Calculated properties

Q: What does rev-vdW-DF2 give for Al(CH$_{3}$)F(a) → AlF(a) + CH$_{3}$(a) at the Al-terminated Al$_{3}$Ta(110) surface (remark: this method missed its lab check; the saddle has no imaginary mode on a rigid slab)?
A: The energy barrier for the surface reaction from the adsorbed initial state is 0.90 eV.

Task: estimate the rev-vdW-DF2 result for the reaction CHC* → CH* + C* on Ni/Si-terminated NiSi(010) (axes b < a < c) (remark: this method missed its lab check; the saddle has no imaginary mode on a rigid slab; the barrier may be too low, as DFT didn't follow the whole path).
Answer: energy barrier for the surface reaction from the adsorbed initial state 0.83 eV

Task: estimate the r2SCAN+rVV10//rev-vdW-DF2 result for the reaction CH2CO* → CH2C* + O* on Mo(111) (remark: the same calculation in rev-vdW-DF2 missed its lab check).
Answer: energy barrier for the surface reaction from the adsorbed initial state 0.38 eV and transition-state level on the energy profile, with the gas-phase reactant as zero -2.54 eV

Task: estimate the rev-vdW-DF2 result for the reaction MoH2(Cp)* → MoH2* + (Cp)* on Si-terminated Mo3Si(110) (remark: this method missed its lab check).
Answer: energy barrier for the surface reaction from the adsorbed initial state 2.42 eV

Q: What does rev-vdW-DF2 give for the reaction SiO* → O* + Si* on Si-terminated IrSi(011) (axes b < a < c) (remark: this method missed its lab check)?
A: The energy barrier for the surface reaction from the adsorbed initial state is 1.62 eV and the transition-state level on the energy profile, with the gas-phase reactant as zero is -1.60 eV.

Task: estimate the r2SCAN+rVV10//rev-vdW-DF2 result for the reaction CH* → C* + H* on Si-terminated CoSi$_{2}$(111) (remark: the same calculation in rev-vdW-DF2 missed its lab check; the surface itself rearranges).
Answer: energy barrier for the surface reaction from the adsorbed initial state 1.39 eV

Task: estimate the rev-vdW-DF2 result for the reaction Ta((CH3)3CN)(N(CH3)2)3* → Ta((CH3)3CN)(CH3NCH2)(N(CH3)2)2* + H* on Si-terminated TaSi2(10-12) (remark: this method missed its lab check).
Answer: energy barrier for the surface reaction from the adsorbed initial state 1.22 eV and transition-state level on the energy profile, with the gas-phase reactant as zero -1.07 eV

Q: What does optB88-vdW//rev-vdW-DF2 give for the reaction SiH2Cl* → SiHCl* + H* on Si-terminated ZrSi2(021) (axes c < a < b) (remark: the same calculation in rev-vdW-DF2 missed its lab check)?
A: The energy barrier for the surface reaction from the adsorbed initial state is 0.54 eV.

Q: What does r2SCAN+rVV10//rev-vdW-DF2 give for the reaction CH2CHCH2* → CH2CHCH* + H* on Al/Ni-terminated NiAl(110) (remark: the same calculation in rev-vdW-DF2 missed its lab check)?
A: The energy barrier for the surface reaction from the adsorbed initial state is 0.78 eV.

Q: What does rev-vdW-DF2 give for the reaction AlCpI* → Al(Cp)* + I* on Al/Sc-terminated Al3Sc(111) (remark: this method missed its lab check)?
A: The energy barrier for the surface reaction from the adsorbed initial state is 0.07 eV.

Q: What does RPBE//rev-vdW-DF2 give for CH$_{3}$N(CH)CH$_{2}$CH$_{2}$N(CH$_{2}$)CH$_{3}$(a) → CH$_{3}$N(C)CH$_{2}$CH$_{2}$N(CH$_{2}$)CH$_{3}$(a) + H(a) on CoAl(110)-Al/Co?
A: The energy barrier for the surface reaction from the adsorbed initial state is 0.12 eV.

Q: What does r2SCAN+rVV10//rev-vdW-DF2 give for the elementary step H$_{2}$O$_{2}$* → 2OH* on the Rh(111) surface (remark: the same calculation in rev-vdW-DF2 missed its lab check; the saddle is mainly another motion than the bond's breaking; the slab's lower magnetic state isn't used)?
A: The energy barrier for the surface reaction from the adsorbed initial state is 0.04 eV and the transition-state level on the energy profile, with the gas-phase reactant as zero is -0.75 eV.

Task: estimate the rev-vdW-DF2 result for the reaction NH* → H* + N* on Si-terminated MnP-type RhSi(011) (axes b < a < c) (remark: this method missed its lab check).
Answer: energy barrier for the surface reaction from the adsorbed initial state 1.62 eV

Q: What does RPBE//rev-vdW-DF2 give for the surface reaction SiCl$_{2}$N(CH$_{3}$)$_{2}$* → SiClN(CH$_{3}$)$_{2}$* + Cl* on the Si-terminated PtSi(011) surface (axes b < a < c)?
A: The energy barrier for the surface reaction from the adsorbed initial state is 0.69 eV.

Q: What does optB88-vdW//rev-vdW-DF2 give for the reaction HF* → F* + H* on Cu(111) (remark: the same calculation in rev-vdW-DF2 missed its lab check)?
A: The energy barrier for the surface reaction from the adsorbed initial state is 0.85 eV and the transition-state level on the energy profile, with the gas-phase reactant as zero is 0.68 eV.

Q: What does optB88-vdW//rev-vdW-DF2 give for the CCHCHCCC* fragmentation step giving CCHCHC* + C2* on an IrAl(110) slab with an Al/Ir mixed termination (remark: the same calculation in rev-vdW-DF2 missed its lab check)?
A: The energy barrier for the surface reaction from the adsorbed initial state is 1.81 eV.

Task: estimate the rev-vdW-DF2 result for the reaction Hhfac* → hfac* + H* on Ru(0001) (Hhfac: hexafluoroacetylacetone (enol), hfac: hexafluoroacetylacetonate) (remark: this method missed its lab check).
Answer: energy barrier for the surface reaction from the adsorbed initial state 0.73 eV and transition-state level on the energy profile, with the gas-phase reactant as zero -1.54 eV

Task: estimate the rev-vdW-DF2 result for the loss of one O atom from adsorbed CFO to the Ir(111) surface, leaving CF* and O* (remark: this method missed its lab check).
Answer: energy barrier for the surface reaction from the adsorbed initial state 1.78 eV

Task: estimate the RPBE//rev-vdW-DF2 result for HCHO(a) → CH$_{2}$(a) + O(a) on the Al-terminated (100) face of RuAl.
Answer: energy barrier for the surface reaction from the adsorbed initial state 0.97 eV and transition-state level on the energy profile, with the gas-phase reactant as zero -0.45 eV

Q: What does optB88-vdW//rev-vdW-DF2 give for CH$_{3}$F* dissociation to CH$_{3}$* and F* on the Mo/N termination of β-Mo$_{2}$N(001) (remark: the same calculation in rev-vdW-DF2 missed its lab check)?
A: The energy barrier for the surface reaction from the adsorbed initial state is 0.73 eV and the transition-state level on the energy profile, with the gas-phase reactant as zero is 0.19 eV.

Q: What does rev-vdW-DF2 give for SiCl(CH3)2* dissociation into SiClCH3* and CH3* on Ni(111) (remark: this method missed its lab check)?
A: The energy barrier for the surface reaction from the adsorbed initial state is 0.51 eV.

Task: estimate the r2SCAN+rVV10//rev-vdW-DF2 result for the reaction CH2NCH2* → CH2NCH* + H* on Ni-terminated δ-Ni2Si(100) (axes b < a < c) (remark: the same calculation in rev-vdW-DF2 missed its lab check).
Answer: energy barrier for the surface reaction from the adsorbed initial state 0.79 eV

Task: estimate the optB88-vdW//rev-vdW-DF2 result for the reaction Mo(N(CH3)2)2* → Mo(CH3NCH2)(N(CH3)2)* + H* on Si-terminated hexagonal MoSi2(10-11) (remark: the same calculation in rev-vdW-DF2 missed its lab check; the barrier may be too low, as DFT didn't follow the whole path).
Answer: energy barrier for the surface reaction from the adsorbed initial state 0.99 eV

Task: estimate the rev-vdW-DF2 result for the splitting of surface-bound Ta(NH$_{2}$)F$_{4}$ into surface-bound TaF$_{4}$ and NH$_{2}$ on the nitrogen-terminated (10-11) face of the epsilon phase of TaN (remark: this method missed its lab check; an earlier saddle may be higher).
Answer: energy barrier for the surface reaction from the adsorbed initial state 0.57 eV